Si(001) with a BaSi overlayer / r2SCAN with HSE06 band edges / ΦBn 0.43 eV / ΦBp 0.69 eV